{"formula": "cubic Sc3ZrON3", "sg": "I-43m, No. 217", "case": "NSP calculation", "xc": "r²SCAN", "computed E_gap [eV]": 0.00}
{"formula": "monoclinic CuMg5O6", "sg": "C2/m, No. 12", "xc": "r²SCAN", "total magnetic moment per atom [μB per atom]": 0.00}
{"formula": "inverse trirutile Cr2WO6(110) surface", "xc": "r2SCAN+U", "adsorption energy E_ads of CO on a surface metal or metalloid cation [eV]": -0.87}
{"formula": "hexagonal CeNi2Al3", "sg": "P6/mmm, No. 191", "xc": "r²SCAN", "formation energy per atom [eV/atom]": -0.61}
{"formula": "rhombohedral Pd3S2", "sg": "R32, No. 155", "xc": "r2SCAN+rVV10", "total magnetic moment per atom [μB per atom]": 0.00}
{"formula": "NbSi", "sg": "Pnma", "case": "(110) surface", "xc": "r2SCAN+rVV10", "workfunction [eV]": 4.17}
{"formula": "tetragonal CaGa4", "sg": "I4/mmm, No. 139", "xc": "r²SCAN", "average formation energy E_f for a vacancy set [eV]": 0.54}
{"formula": "chalcopyrite CuAlTe2(110) surface", "xc": "HSE06, as a correction to r2SCAN+rVV10", "HSE06 E_vac − E_VBM at the most stable surface [eV]": 5.41, "EA (HSE06) [eV]": 3.16}